Computed values

Within r²SCAN+rVV10, the reaction Si-CH3 + HF → Si-F + CH4 of one molecule with one Si-CH3 bond in amorphous carbon-doped silicon oxide (SiCOH) with a methyl/Si molar ratio of unity (represented by Si₂₂C₂₂O₃₃H₆₆) (a single typical 1.84 Å bond between the attacked Si (bound to 3 O, 1 C) and the leaving C (bound to 3 H, 1 Si, angles to the bond 110°, 111°, 113°)) (remark: the glass is a bond-switching model) is found to have a change in zero-point energy on forming the prereaction complex from the gas-phase molecule and the empty glass of 0.08 eV, a ΔE_ZPE at the TS (vs. free gas + empty glass) of -0.01 eV and a reaction zero-point correction ΔZPE (vs. free gas and empty glass, by-product outgassed) of 0.04 eV.

The reaction Si-C + H2O → Si-OH + H-C of one molecule with one Si-C bond in hydrogenated amorphous silicon carbonitride (a-SiCN:H, 39 at.% H, Si₃₆N₂₂C₂₈H₅₄ cell) (attack at Si bearing 1 N and 3 C, at one 1.91 Å bond selected for a low-energy TS, leaving C attached to 4 Si with its other bonds at 99°, 102° and 108° to this one) was studied in r²SCAN+rVV10 (remark: the glass is a bond-switching model), where its change in zero-point energy on forming the prereaction complex from the gas-phase molecule and the empty glass equals 0.08 eV and its change in zero-point energy on reaction (from the free molecule and the empty glass) equals 0.09 eV.